Simulation summary

wurtzite GaN, gallium-site technetium, charge +2, spin 1, about C3v symmetry, nucleus: Ga with 4 N at 1.94 to 1.96 Å, 5.53 Å from the atom with the most spin, mean of 3 alike
functional: HSE06
remark: the isotropic part lacks core polarization
isotropic ⁶⁹Ga hyperfine coupling a: 0.90 MHz
axial ⁶⁹Ga hyperfine coupling b (A∥ = a + 2b): 0.14 MHz